| Formula | Space group | Case | expt. | Method | Remark | Result |
|---|---|---|---|---|---|---|
| Na5Co7F24 | P-1 | - | - | r2SCAN+U | - | theoretical band-gap energy 0.49 eV |
| KRh3Ge2Sb | I4/mmm | no spin | - | r2SCAN+rVV10 | - | theoretical band-gap energy 0.00 eV |
| SiHTe | P6_4 | - | - | r2SCAN | - | formation energy from the elements -0.03 eV/atom |
| MnSc2CrO7 | C2/m | - | - | r2SCAN | - | theoretical band-gap energy 0.26 eV |
| Li2MgSiO4 | I-4 | - | - | DD-r2SCANH | - | excess of the smallest direct bandgap over the fundamental bandgap at the DD-r2SCANH level 0.53 eV |
| RbBaAuO2 | Cmcm | - | - | r2SCAN | - | density 6.89 g/cc; energy relative to competing phases -34 meV atom⁻¹; cohesive energy of the solid 4.08 eV/atom |
| Cs2AgNiF6 | I4/mmm | - | - | HSE06 | - | Heyd–Scuseria–Ernzerhof (HSE06) energy gap Eg 1.57 eV |
| Mg3Mn4O8 | R-3m | - | - | r2SCAN+rVV10 | - | V/N 10.3 Å^3/atom |
| AuSbTe | C2/c | - | - | r2SCAN+rVV10 | - | bulk modulus K 38 GPa |
| TlCuSe | P6_3/mmc | - | - | r2SCAN+rVV10 | - | V/N 23.3 Å^3/atom |
| FeCr3O6 | R3 | - | - | r2SCAN | - | density 5.24 g/cc; energy relative to competing phases 15 meV atom⁻¹; cohesive energy of the solid 5.45 eV/atom |
| Bi2CoFeO6 | I4mm | - | - | PBE+U | - | V/N 13.8 Å^3/atom |
| CoSb3 | Im-3 | - | formation enthalpy = -16 kcal/mol (single crystal, 298 K) | PBE | - | formation energy from the elements -0.18 eV/atom |
| LiBa2AgP2 | P-6m2 | - | - | HSE06 | - | theoretical band-gap energy 1.13 eV |
| CeCu3Al6 | Amm2 | - | - | PBE | - | theoretical band-gap energy 0.00 eV |
| Cs2LiLaAs2 | Ibam | - | - | HSE06 | - | theoretical lowest direct bandgap 1.74 eV |
| Rh2InPb2 | P6_3/mmc | - | - | r2SCAN | - | density 10.96 g/cc; cohesive energy of the solid 3.89 eV/atom; total density of states (TDOS) at EF 0.59 per eV per atom |
| U3Rh4Ge4 | Immm | - | - | r2SCAN | - | V/N 18.1 Å^3/atom |
| SmFe2SiC | Cmcm | no spin | - | PBE | - | density 7.39 g/cc; total density of states (TDOS) at EF 0.84 per eV per atom |
| LiNiI3 | R3c | - | - | r2SCAN | - | site magnetic moment (max.) 1.38 μB; saturation magnetisation μ_0M_s 0.00 T; energy change from FM to the most stable non-FM ordering -99 meV per magnetic atom |
| HfFe2Be3 | P6/mmm | - | - | r2SCAN | - | V/N 11.6 Å^3/atom |
| AuCu3-type YSn3 | Pm-3m | - | - | r2SCAN | - | density 7.14 g/cc; energy relative to competing phases 82 meV atom⁻¹; cohesive energy of the solid 3.87 eV/atom; total density of states (TDOS) at EF 0.60 per eV per atom |
| Y3Tl2 | P4/mbm | - | - | r2SCAN | - | density 7.75 g/cc; energy relative to competing phases 58 meV atom⁻¹; cohesive energy of the solid 3.76 eV/atom; total density of states (TDOS) at EF 0.76 per eV per atom |
| NaAg(NO2)2 | Fdd2 | gap: HSE06, wavelength: 589, thickness: 500 | - | r2SCAN with independent particles and HSE06's gap, where absorption reaches 1 per μm | by direct transitions alone, 0.15 eV above the indirect gap | optical absorption edge taken at α = 1 μm⁻¹ 3.94 eV |
| Ag3F2 | C2/m | - | - | HSE06 | - | net spin moment 0.00 Bohr magnetons per atom |
| SrCuH3 | Pm-3m | - | - | HSE06 | - | theoretical band-gap energy 0.00 eV |
| BaPd2H | Fd-3m | - | - | r2SCAN | - | formation energy from the elements -0.52 eV/atom |
| Nb2AlC MAX phase | P63/mmc | compare: mixture | - | LDA | - | DFT-LDA atomic volume 14.06 Å^3/atom; LDA formation energy -0.579 eV/atom |
| Mn4FeCr3F20 | P-1 | - | - | r2SCAN+U | - | energy relative to competing phases 14 meV atom⁻¹ |
| Cs3Co2W2Cl13 | Cm | - | - | r2SCAN+U+rVV10 | - | site magnetic moment (max.) 2.63 μB; saturation magnetisation μ_0M_s 0.00 T |
| Te2Se | C2 | - | - | r2SCAN+rVV10 | - | net spin moment 0.00 Bohr magnetons per atom |
| LiGd5Tl2N2 | P4/mmm | - | - | r2SCAN | - | density 9.28 g/cc; cohesive energy of the solid 4.52 eV/atom; total density of states (TDOS) at EF 0.172 per eV per atom |